Simulation summary

Task: estimate the r2SCAN+U+rVV10 shifted to the HSE06 gap result for tetragonal K$_3$CoCl$_5$ in I4/mcm, #140.
Answer: onset of direct absorption at 1 per μm 4.61 eV, calculated onset above band gap 0.07 eV, onset of direct absorption at 10 per μm 4.82 eV, direct absorption at 589 nm 0.00 per μm and efficiency of an ideal solar cell 0.5 μm thick by direct absorption 0.0 %

Q: What does r2SCAN give for BaIn2GaGe in Imm2?
A: The states at the Fermi level per eV per atom of its element (Ge 4p) is 0.15.

Task: estimate the r2SCAN+rVV10 result for orthorhombic RbCaInTe$_3$ in Cmcm, #63.
Answer: calculated least direct gap with spin-orbit coupling 1.06 eV

Q: What does r2SCAN give for orthorhombic Ni$_3$In in Pmmn, #59?
A: The net magnetic moment is 0.0 μB per atom.

Task: estimate the r2SCAN result for hexagonal ZrAuZn in P-62m, #189.
Answer: states at the Fermi level per eV per atom of its element (Zr 4d) 0.71, states at the Fermi level per eV per atom of its element (Au 5d) 0.070 and states at the Fermi level per eV per atom of its element (Zn 3d) 0.006

Q: What does r2SCAN give for CrFe2Ni in I-4m2?
A: The permittivity at 633 nm (ε1) is 3.7 and the permittivity at 633 nm (ε2) is 34.

Task: estimate the r2SCAN result for monoclinic Sc$_3$Zr$_2$ in C2/m, #12.
Answer: bulk modulus 67 GPa

Task: estimate the r2SCAN result for Cs3V5O14 in P31m.
Answer: energy above hull 0.0 meV/atom, cohesive energy 5.52 eV/atom and density 3.80 g/cm³